DFT results

Formula & Symmetry & Method & Refractive index extrapolated to infinite wavelength & Electronic contribution to the dielectric constant & Refractive index at a wavelength of 589 nm & Optical birefringence (λ → ∞) & Optical birefringence at 589 nm & Direct absorption edge (α = 1 μm⁻¹) [eV] \\
\hline
CsAuUTe₃ & Cmcm, No. 63 & r2SCAN+rVV10 shifted to the HSE06 gap & 2.80 & 7.82 & 3.31 & 0.416 & 0.703 & 1.68 \\